Computed values

ωB97X-D3(BJ) gives the gas-phase silylation MoO2I2 + SiH2Cl2 → MoO2(SiHCl2)I + HI (remark: a species has a lower, rearranged form) a r(Mo–Si) for the bond formed in the first product of 2.53 Å, a Mayer bond index for the Mo-Si bond formed in the first product of 0.88 and a q$_{Hirshfeld}$(Mo) in product 1 of 0.70 e.